Simulation summary

[DFT (PBEsol)] clean Ir(111), band of the skeletal bend at C bonded to Co, Ir and O (mixed with the skeletal bend at Co bonded to six C and three Ir; skeletal bend at Ir bonded to C, Co and 9 Ir; the 2nd highest in wavenumber of 3 such; one mode per cell) at the reacting site after the step CoCp(CO)2 → Co(C5H5)(CO)* + CO*, in-plane cell area of 1.0 nm² (remark: such values missed their lab check in r2SCAN+rVV10; the product may have lower forms): band position (harmonic approximation) = 452 cm^-1
[r2SCAN+rVV10] α-cristobalite SiO2(101) with 4.9 single silanols per nm², band of the Hf-O stretch of OH bonded to Hf (mixed with the motion of the slab's own bonds; the highest in wavenumber of 3 such; one mode per cell) at the reacting site before the step Hf-O-H* + ZnEt2 → Hf-O-ZnEt* + C2H6 (earlier: HfCl4 binds at O-H and loses Cl as HCl, then H2O replaces the grafted group's Cl with OH, releasing HCl (three times)), 1.6 nm² cell (remark: such values missed their lab check in r2SCAN+rVV10; less sure, as it couples to atoms that were held): band position (harmonic approximation) = 702 cm^-1, harmonic vibrational frequency upon H-to-D isotopic substitution = 679 cm^-1
[HSE06 at r2SCAN's lattice] ferroelectric orthorhombic hafnium dioxide, tantalum–hydrogen defect pair (Ta_Hf–H_i), charge -2, C1 symmetry, local vibrational mode: the 2nd highest of 3: harmonic wavenumber ν̃ = 1334 cm^-1
[r2SCAN+rVV10] Si(100)-(2×1):H with one H bonded to each Si of every dimer, band of the Si-H stretch of SiH bonded to three Si (4 modes per cell) at the reacting site after the step Si-H* + MoOCl4 → Si-MoOCl3* + HCl, in-plane cell area of 1.2 nm² (remark: the product may have lower forms): intensity-weighted band center in the harmonic approximation = 2185 cm^-1, Morse estimate of the anharmonic vibrational wave number = 2107 cm^-1, harmonic vibrational frequency upon H-to-D isotopic substitution = 1572 cm^-1
[r2SCAN+rVV10] hydroxyl-covered α-Al2O3(1-102) with terminal OH at 4.1/nm² and bridge-bonded OH at 4.1/nm², band of the Al-O stretch of OH bonded to Al (5 modes per cell), in-plane cell area of 1.2 nm² (remark: such values missed their lab check in r2SCAN+rVV10): intensity-weighted band center in the harmonic approximation = 686 cm^-1, harmonic vibrational frequency upon H-to-D isotopic substitution = 679 cm^-1
[r2SCAN meta-GGA] GaN (gallium(III) nitride), boron–indium defect pair (B_Ga–In_Ga), charge 0, C1 symmetry, local vibrational mode: the 4th highest of 7 found about its light atoms, in a phonon gap (remark: its lab check passed, but had no case like this; the defect has a further local mode, which wasn't calculated): harmonic wavenumber ν̃ = 523 cm^-1
[r2SCAN+rVV10] clean Mo(110), band of the umbrella of CH3 bonded to C (2 modes per cell) at the reacting site after the step AlMe2(OiPr) → AlMe(OiPr)* + Me*, in-plane cell area of 1.1 nm² (remark: such values missed their lab check in r2SCAN+rVV10; the product may have lower forms): intensity-weighted band center in the harmonic approximation = 1392 cm^-1